Simulation summary

DFT-r2SCAN predicts that orthorhombic Bi4 Th1 Y3(201) surface in Cmmm has a work function φ of 3.5 eV.
DFT-r2SCAN predicts that the (114) surface of ScNiIrSi3 in I4/mmm (no spin) has a work function φ of 4.6 eV.
r²SCAN+rVV10 predicts that the (100) surface of Y3CBi in Cmmm has a work function φ of 3.0 eV.
DFT-r2SCAN predicts that tetragonal Ga2 Ta1(114) surface in I4_1/amd has a work function φ of 4.5 eV.
r²SCAN+rVV10 predicts that trigonal Cl2 N1 Sc2(0001) surface in P-3m1 has a work function φ of 4.4 eV.
DFT-r2SCAN gives hexagonal Ga1 Mn6 Sn5 Zr1(0001) surface in P-6m2 a work function φ of 4.5 eV.
DFT-r2SCAN gives the (20-1) surface of Ho2V2C3 in C2/m a work function φ of 3.0 eV.
DFT-r2SCAN predicts that the (103) surface of TiMo3 in Immm has a work function φ of 3.8 eV.
DFT-r2SCAN predicts that cubic Gd1 Rh1(221) surface in Pm-3m has a work function φ of 3.1 eV.
r²SCAN+rVV10 gives trigonal Au2 Bi1 Ca3(11-20) surface in P-3m1 a work function φ of 3.2 eV.
DFT-r2SCAN gives the (211) surface of SrPd4Si2 in P42/mnm a work function φ of 3.5 eV.
DFT-r2SCAN gives the (11-1) surface of Pd4AuB in C2/m a work function φ of 5.0 eV.
DFT-r2SCAN predicts that the (110) surface of K2AgAu in Cmcm has a work function φ of 1.8 eV.
r²SCAN+rVV10 gives orthorhombic Ba2 Bi3(100) surface in Immm a work function φ of 3.1 eV.
DFT-r2SCAN predicts that orthorhombic Co3 Ga8 Y3(100) surface in Immm has a work function φ of 4.1 eV.
DFT-r2SCAN gives the (023) surface of Y3CuO in Cmcm a work function φ of 3.3 eV.
r²SCAN+rVV10 gives the (10-12) surface of NdAl2Ge2 in P-3m1 a work function φ of 4.2 eV.
DFT-r2SCAN predicts that the (11-20) surface of MnAl2Si in P63/mmc has a work function φ of 4.4 eV.
DFT-r2SCAN predicts that MAB phase Mn2AlB2(111) surface has a work function φ of 4.8 eV.
DFT-r2SCAN gives monoclinic Ba4 O40 Ta25(100) surface in P2/m a work function φ of 2.9 eV.
DFT-r2SCAN gives the (110) surface of La3Cu2 in I4/mmm a work function φ of 2.9 eV.
DFT-r2SCAN predicts that hexagonal Hf6 Ni1 Sn2(10-10) surface in P-62m (ISPIN = 1) has a work function φ of 4.2 eV.
r²SCAN+rVV10 predicts that tetragonal Ac1 In2 Ir2(112) surface in I4/mmm has a work function φ of 4.0 eV.
DFT-r2SCAN predicts that D019 MoIr3(20-21) surface has a work function φ of 5.2 eV.